DFT results

trigonal As₁₄In₁₉Te₇ (P31m) was studied in r2SCAN+rVV10, where its mean surface energy of the equilibrium morphology equals 0.34 J m-2, its dominant facet family's share of the equilibrium crystal shape (ECS) area equals 60 %, its flatness of the crystal's equilibrium form equals 2.73, its elongation of the crystal's equilibrium form equals 1 and its formation energy of a 5-nanometer particle equals -0.235 eV per atom. Within DFT (r2SCAN), tetragonal N₅Ti₄ (I4/m) is found to have a mean surface energy of the equilibrium morphology of 1.33 J m-2, a dominant facet family's share of the equilibrium crystal shape (ECS) area of 52 %, a flatness of the crystal's equilibrium form of 1, an elongation of the crystal's equilibrium form of 1.02, a Wulff shape sphericity Ψ of 0.85 and a formation energy of a 5-nanometer particle of -1.606 eV per atom. TaWTe4 (Pmn21) was studied in r2SCAN+rVV10, where its mean surface energy of the equilibrium morphology equals 0.43 J m-2, its dominant facet family's share of the equilibrium crystal shape (ECS) area equals 57 %, its flatness of the crystal's equilibrium form equals 2.78, its elongation of the crystal's equilibrium form equals 1.11, its Wulff shape sphericity Ψ equals 0.76 and its formation energy of a 5-nanometer particle equals -0.153 eV per atom. Within r2SCAN+rVV10, hexagonal Ge₃Ra (P6₃/mmc) is found to have a mean surface energy of the equilibrium morphology of 0.58 J m-2, a dominant facet family's share of the equilibrium crystal shape (ECS) area of 42 %, a flatness of the crystal's equilibrium form of 1.32, an elongation of the crystal's equilibrium form of 1, a Wulff shape sphericity Ψ of 0.94 and a formation energy of a 5-nanometer particle of -0.220 eV per atom. trigonal Ag₆Cu₃₂K₂Na (P3̄m1) was studied in DFT (r2SCAN), where its mean surface energy of the equilibrium morphology equals 0.30 J m-2, its dominant facet family's share of the equilibrium crystal shape (ECS) area equals 80 %, its flatness of the crystal's equilibrium form equals 7.51, its elongation of the crystal's equilibrium form equals 1, its Wulff shape sphericity Ψ equals 0.50 and its formation energy of a 5-nanometer particle equals 0.131 eV per atom. Within DFT (r2SCAN), alpha-titanium(III) oxide is found to have a mean surface energy of the equilibrium morphology of 1.37 J m-2, a dominant facet family's share of the equilibrium crystal shape (ECS) area of 62 %, a flatness of the crystal's equilibrium form of 1, an elongation of the crystal's equilibrium form of 1.16, a Wulff shape sphericity Ψ of 0.92 and a formation energy of a 5-nanometer particle of -3.048 eV per atom. Within DFT (r2SCAN), ThSiO4 (P21/c) is found to have a mean surface energy of the equilibrium morphology of 0.96 J m-2, a dominant facet family's share of the equilibrium crystal shape (ECS) area of 51 %, a flatness of the crystal's equilibrium form of 1.06, an elongation of the crystal's equilibrium form of 1.62, a Wulff shape sphericity Ψ of 0.87 and a formation energy of a 5-nanometer particle of -3.511 eV per atom. Within r2SCAN+U, orthorhombic potassium cuprate(III) (KCuO₂) (Pnma) is found to have a mean surface energy of the equilibrium morphology of 0.23 J m-2, a dominant facet family's share of the equilibrium crystal shape (ECS) area of 64 %, a flatness of the crystal's equilibrium form of 3.06, an elongation of the crystal's equilibrium form of 3.75, a Wulff shape sphericity Ψ of 0.55 and a formation energy of a 5-nanometer particle of -1.063 eV per atom. tetragonal SeSiTa (P4/nmm) was studied in r2SCAN+rVV10, where its mean surface energy of the equilibrium morphology equals 0.53 J m-2, its dominant facet family's share of the equilibrium crystal shape (ECS) area equals 72 %, its flatness of the crystal's equilibrium form equals 6.3, its elongation of the crystal's equilibrium form equals 1, its Wulff shape sphericity Ψ equals 0.57 and its formation energy of a 5-nanometer particle equals -0.514 eV per atom. orthorhombic CTe₃Zr₅ (Pnma) was studied in DFT (r2SCAN), where its mean surface energy of the equilibrium morphology equals 0.63 J m-2, its dominant facet family's share of the equilibrium crystal shape (ECS) area equals 46 %, its flatness of the crystal's equilibrium form equals 2.06, its elongation of the crystal's equilibrium form equals 1.24, its Wulff shape sphericity Ψ equals 0.83 and its formation energy of a 5-nanometer particle equals -0.727 eV per atom. tetragonal BaCu₂O₄ (I4₁/a) was studied in DFT (r2SCAN), where its mean surface energy of the equilibrium morphology equals 0.92 J m-2, its dominant facet family's share of the equilibrium crystal shape (ECS) area equals 31 %, its flatness of the crystal's equilibrium form equals 1.53, its elongation of the crystal's equilibrium form equals 1, its Wulff shape sphericity Ψ equals 0.91 and its formation energy of a 5-nanometer particle equals -1.303 eV per atom. Within DFT (r2SCAN), monoclinic zirconium(IV) nitride (Zr₃N₄) (C2/m) is found to have a mean surface energy of the equilibrium morphology of 1.26 J m-2, a dominant facet family's share of the equilibrium crystal shape (ECS) area of 47 %, a flatness of the crystal's equilibrium form of 1.13, an elongation of the crystal's equilibrium form of 1.13, a Wulff shape sphericity Ψ of 0.85 and a formation energy of a 5-nanometer particle of -1.642 eV per atom.